HSE06 run on Sn4(PO4)3 (#161) finished: calculated band gap = 0.00 eV
r2SCAN run on Na3US4 (Cmmm) finished: sizes of spin moments (with spin-orbit coupling, U) = 1.07 μB
r2SCAN+rVV10 run on rubidium mercury fluoride (RbHg2F) (#63) finished: mean Bader basin volume (Rb) = 25.4 Å³, mean Bader basin volume (Hg) = 33.4 Å³, mean Bader basin volume (F) = 18.0 Å³
r2SCAN run on Ba2SrMg9 intermetallic (#166) finished: reflectance (450 nm) = 66 %, reflectance (550 nm) = 64 %, reflectance (633 nm) = 66 %, reflectance (650 nm) = 67 %